Calculated properties

Q: What does PBEsol give for silicon at the aluminum position in cubic Al8Cu3Ru (Pm-3m, cubic) (1-in-32 replacement)?
A: The average DOS within approximately ±0.4 eV of the Fermi level is 0.389 states/eV per atom.

Task: estimate the HSE06 result for monoclinic In3Tl5C6 (Pm, monoclinic).
Answer: calculated VBM–CBM gap 0.00 eV

Task: estimate the PBEsol result for Si substituting for Ge (9-fold site) in CuCo2Ge2 (P2/c) (1 in 12) (remark: doubtful: it relaxed to a cell whose proportions differ from the given one's by over 8%).
Answer: substitution energy E_sub -0.46 eV

Q: What does HSE06+D3 give for a sheet of ZrSnS4 (P21/m) (1 layer)?
A: The cleavage energy E_cl is 0.22 J m⁻².

Task: estimate the HSE12s result for a neutral zirconium vacancy (site 3 of 3) in monoclinic TiZr5N6 (C2/m, monoclinic) (36-site supercell).
Answer: average DOS within approximately ±0.4 eV of the Fermi level 0.261 states/eV per atom

Task: estimate the vdW-DF-C09 result for the (001) surface of Y2HfO5 (Cmcm) (10.8 Å film).
Answer: ionization energy 4.46 eV

Task: estimate the r²SCAN+rVV10 result for tetragonal Mn2NbHf (P4/mmm, tetragonal).
Answer: average DOS within approximately ±0.4 eV of the Fermi level 0.724 states/eV per atom, spin polarisation near the Fermi level -51.63 % and largest local magnetic moment (spin contribution) 0.603 μB

Q: What does r2SCAN give for the (100) surface of orthorhombic InMg2Ba6 (Fmmm, orthorhombic) (12.1-Å-thick slab)?
A: The ⟨d_NN⟩ is 3.606 Å, the z_max − z_min of the slab's atomic positions is 9.340 Å and the minimum nearest-neighbour distance is 3.525 Å.

Task: estimate the r2SCAN result for iron at the cobalt position in orthorhombic InPt6Co (Pmmm, orthorhombic) (1-in-4 replacement).
Answer: average DOS within approximately ±0.4 eV of the Fermi level 0.722 states/eV per atom, spin polarisation near the Fermi level 3.33 %, total spin magnetic moment of the cell 1.51 μB and largest local magnetic moment (spin contribution) 3.595 μB

Q: What does HSE06 give for the (100) surface of La2Ir2Ni (Immm) (8.5 Å film) (remark: doubtful: it includes the strain energy of another functional's geometry)?
A: The surface energy γ is 1.26 J m⁻².

Task: estimate the HSE06 result for the (110) surface of orthorhombic CdCaBaAs2 (Cmc2_1, orthorhombic) (8.6-Å-thick slab).
Answer: ionization energy 3.38 eV

Task: estimate the r2SCAN result for tetragonal Zn2CdMgO4 (I-4m2, tetragonal).
Answer: average volume per atom 10.6 Å^3/atom